DFT results

r²SCAN gives RbKMoCl4Br2 in C2 (+1.2% uniaxial strain along [001]) an atomic volume of 29.7 Å^3/atom.
Stillinger-Weber (force field) gives ordered CdSe<sub>0.25</sub>Te<sub>0.25</sub>S<sub>0.5</sub> in Amm2, No. 38 (ε<sub>biax</sub> = +1.6% in the (100) plane) an atomic volume of 28.2 Å^3/atom.
r²SCAN gives Rb<sub>2</sub>MnFeC<sub>6</sub>N<sub>6</sub> in Fm-3m, No. 225 an atomic volume of 15.6 Å^3/atom.
PBEsol gives Ba<sub>2</sub>SrZr<sub>3</sub>O<sub>9</sub> in Cmm2, No. 35 an atomic volume of 14.5 Å^3/atom.